First-principles data

* Mg₂Cd₃ZnO₆ in P2/m: DFT-r2SCAN volume per atom 11.9 Å^3/atom
* Sn2BeCd3Se6 in P3m1: PET-MAD-S 1.6 (machine-learned potential) volume per atom 29.0 Å^3/atom